## MnPd2Sn [Fm-3m]
OFR2 results
formation energy: -0.41 eV per atom

## CuHf [No. 221]
WC results
formation energy: -0.10 eV per atom

## NbMo3Se6Te2 [P3m1]
HSE06+D3(BJ) results
remark: doubtful: it includes the strain energy of another functional's geometry
formation energy: -0.65 eV per atom

## ScAl2BP4 [Imm2]
r²SCAN results
formation energy: -0.30 eV per atom

## Cs2TaI6 [No. 164]
MACE-MPA-0 (machine-learned potential) results
formation energy: -1.11 eV per atom

## Pb2HfTiO6 [No. 123]
MACE-MPA-0 (machine-learned potential) results
formation energy: -2.56 eV per atom

## ZrPtNi3Pd [No. 9]
r²SCAN results
formation energy: -0.47 eV per atom

## MnGe3Te4 [R-3m]
r²SCAN results
formation energy: -0.13 eV per atom

## Ga3Se2S [No. 156]
HSE06+D3(BJ) results
formation energy: -0.71 eV per atom

## MgZrPdHg [No. 216]
r²SCAN results
formation energy: -0.48 eV per atom

## Ru9Ni [No. 187]
r²SCAN results
formation energy: 0.04 eV per atom

## Hf3B2 [No. 127]
LDA results
remark: doubtful: it includes the strain energy of another functional's geometry
formation energy: -0.49 eV per atom

## Pd3Sn [No. 225]
SCAN results
formation energy: -0.46 eV per atom

## RhAgNiAl5 [P3m1]
r²SCAN results
formation energy: -0.44 eV per atom

## In2BAs3 [No. 139]
TM results
remark: doubtful: it includes the strain energy of another functional's geometry
formation energy: 0.39 eV per atom

## AlGaS2 [No. 8]
r2SCAN+D3(BJ) results
formation energy: -0.97 eV per atom

## CeLi2Zn3 [No. 191]
LDA results
remark: doubtful: it includes the strain energy of another functional's geometry
formation energy: -0.09 eV per atom

## TiCu2Pt [No. 123]
PET-OMat-S (machine-learned potential) results
formation energy: -0.29 eV per atom

## TiSn3S7Te [P3m1]
r2SCAN+rVV10 results
formation energy: -0.71 eV per atom

## Ba3Bi2 [R-3c]
HSE results
remark: doubtful: it includes the strain energy of another functional's geometry
formation energy: -1.05 eV per atom

## Lu2ZnSi2 [No. 71]
BLYP results
remark: doubtful: it includes the strain energy of another functional's geometry
formation energy: -0.42 eV per atom

## Zr3Co2Cu [P4/mmm]
LDA results
remark: doubtful: it includes the strain energy of another functional's geometry
formation energy: -0.26 eV per atom

## HgTe [No. 181]
vdW-DF2 results
formation energy: 0.10 eV per atom
expt.: HgTe (F-43m): formation enthalpy = -0.176 eV/atom (298 K)

## La5Ag4Cd [P4/mmm]
OFR2 results
remark: doubtful: it includes the strain energy of another functional's geometry
formation energy: -0.26 eV per atom

## CuGaSTe [No. 160]
r2SCAN+D3(BJ) results
formation energy: -0.29 eV per atom

## MnFe15 [No. 221]
GGA-PBEsol results
formation energy: 0.02 eV per atom

## Sn3C6Si5 [R3m]
r²SCAN results
formation energy: 0.77 eV per atom

## Sr4CuO5 [No. 87]
GGA-PBEsol results
formation energy: -2.23 eV per atom

## PrScOS2 [No. 129]
MACE-MPA-0 (machine-learned potential) results
formation energy: -2.44 eV per atom

## V3Ru4Zn [No. 166]
HSE results
formation energy: -0.48 eV per atom

## NbPtIn [No. 189]
MACE-MPA-0 (machine-learned potential) results
formation energy: -0.32 eV per atom

## MgZnSn [P63/mmc]
PET-OMat-S (machine-learned potential) results
formation energy: -0.05 eV per atom